Calculated properties

At the LDA level, Co₄FeGe₃ [P4/mmm] shows a density of electronic states g(E) within roughly 0.2 eV on either side of the Fermi level of 1.032 states/eV per atom, a spin polarization P close to the Fermi level of -49.39 % and a largest local magnetic moment (spin contribution) of 2.688 Bohr magnetons.
According to HSE12, AuIrWV [Pmmm] has a density of electronic states g(E) within roughly 0.2 eV on either side of the Fermi level of 0.310 states/eV per atom and an average electron speed at the Fermi level of 6.831 10⁵ m/s.